Simulation summary

Calculations on a (100)-oriented surface of CsGeTaS₅ (space group P1̄) (13.2 Å thick film) with HSE06 hybrid DFT yield a calculated E_gap of 2.2 eV. Experiment gives bulk CsGeTaS5 (triclinic) a band gap of 1.99 eV.

Calculations on a (001)-oriented surface of WIr₂Al₈ (space group Immm) (16.5 Å thick film) with HSEsol+SOC yield a work function φ of 4.9 eV.

Calculations on FeNiGe (space group P6̄2m) with DFT (PBEsol) yield an electronic density of states near the Fermi level (within about 0.4 eV) of 0.854 states/eV per atom, a DOS spin polarization near EF of -67.47 % and a largest local magnetic moment (spin contribution) of 2.172 μ_B.

Calculations on an In-for-Zn substitution in Cr₄ZnC₂P (space group P6̄m2) (1/4 substitution) with r2SCAN meta-GGA (remark: doubtful) yield an electronic density of states near the Fermi level (within about 0.4 eV) of 0.639 states/eV per atom, a DOS spin polarization near EF of 33.83 %, a M_tot per cell of 13.42 μ_B and a largest local magnetic moment (spin contribution) of 2.082 μ_B.

With r2SCAN+rVV10, we obtain for a (010)-oriented surface of Ga₃Al₂P₄Sb (space group Imm2) (7.9 Å thick film) an ionization potential of 4.9 eV.

With mBEEF, we obtain for In₂TiFCl₄ (space group P4/mmm) a net magnetization of 0.1 Bohr magnetons per atom.

Calculations on La₂AgAuSi₂ (space group C2/m) with r2SCAN+D3(BJ)+SOC yield an electronic density of states near the Fermi level (within about 0.4 eV) of 0.452 states/eV per atom.

Calculations on a (010)-oriented surface of Zr₂Pt₂Ga (space group C2/c) (8.4 Å thick film) with DFT (PBEsol) yield a calculated E_gap of 0.0 eV.

Calculations on an Y-for-Ca substitution in Ca₂CoSi₂O₇ (space group P4̄2₁m) (1/8 substitution) with r2SCAN+rVV10 yield a M_tot per cell of 11 μ_B and a largest local magnetic moment (spin contribution) of 2.361 μ_B.

Calculations on a Zr-for-Ti substitution (site 2 of 3) in Ti₇VC₄ (space group R3m) (7.14% Zr doping) with HSE06 hybrid DFT yield an electronic density of states near the Fermi level (within about 0.4 eV) of 0.384 states/eV per atom.

Calculations on the (101) surface of Rh5AgIn4 (space group P4/mmm) (12.5 Å film) with DFT (PBEsol) yield an electronic density of states near the Fermi level (within about 0.2 eV) of 0.578 states/eV per atom.

Calculations on the (100) surface of RuRh4Pt4 (space group I4/mmm) (8.2 Å film) with PET-OMat-S (machine-learned potential) yield a specific surface energy of 2.2 J/m2.

Calculations on HgZn2S3 (space group P3m1) with Stillinger-Weber (force field) yield a lowest optical phonon frequency at Γ (imaginary shown as negative) of 56.31 cm^-1.

Calculations on a sheet of SbSe2 (space group P-3m1) (5 layers) with rVV10 yield a calculated E_gap of 0.0 eV.

With PET-MAD-S 1.6 (machine-learned potential), we obtain for a Cd-for-Sn substitution in ZrIrSn (space group P6̄2c) (1/12 substitution) a substitution energy E_sub of 1.1 eV.

Calculations on BaRuZnP (space group P4/nmm) with PET-OMAD-S (machine-learned potential) yield an average volume per atom of 23 Å3/atom.

Calculations on a neutral Cu interstitial in CoCu3In6 (space group P3m1) (30-atom cell, from the pure elements) with MACE-MPA-0 (machine-learned potential) yield a formation enthalpy of 0.6 eV.

With HSE06 hybrid DFT, we obtain for a (100)-oriented surface of Zn₃STe₂ (space group Imm2) (12.4 Å thick film) a calculated direct band gap of 2.755 eV.

With SOGGA, we obtain for Sr2Pt3Ga4Sn (space group P-4m2) an electronic density of states near the Fermi level (within about 0.4 eV) of 0.467 states/eV per atom.

Calculations on a Pd-for-Cu substitution in chalcopyrite-type CuPN₂ (1/16 substitution) with DFT (PBEsol) yield a M_tot per cell of 1 μ_B and a largest local magnetic moment (spin contribution) of 0.476 μ_B.

Calculations on a (112̄0)-oriented surface of AgInTe₂ (space group P3m1) (9.1 Å thick film) with r2SCAN meta-GGA yield a CBM depth below vacuum of 4.1 eV.

Calculations on a (001)-oriented surface of InMnI₃ (space group C2/m) (10.6 Å thick film) with r2SCAN meta-GGA (remark: not the ground state) yield a CBM depth below vacuum of 3.6 eV.

Calculations on Ge₅Si (space group P2₁) with DFT (PBEsol) yield an incompressibility of 63 GPa.

With r2SCAN meta-GGA, we obtain for a neutral Ti monovacancy in a sheet of SnTiO₃ (30-atom simulation cell) a calculated largest energy gap near the Fermi level of 1.599 eV and a calculated occupied-unoccupied gap of 0.711 eV.